Computed values

VCrMn2 [P4/mmm]
functional: r²SCAN
minimum chromium–manganese bond distance d_min: 2.62 Å
minimum vanadium–manganese bond distance d_min: 2.62 Å

intermetallic Nb₅Mo₄Al [P4/mmm]
functional: r²SCAN
Nb 4d electron count per atom (filled states): 4.2
mean energy of the filled niobium 4d states measured from the Fermi level: -2.24 eV
Mo 4d electron count per atom (filled states): 5.2
mean energy of the filled molybdenum 4d states measured from the Fermi level: -2.09 eV
Al 3p electron count per atom (filled states): 2.2
mean energy of the filled aluminum 3p states measured from the Fermi level: -2.97 eV